First-principles data

Sn3SiS4Se4 [P1] / r²SCAN (remark: doubtful: it includes the strain energy of another functional's geometry) / E_mix (ref. SiSSe and SnSSe, both P1): -16.40 meV atom⁻¹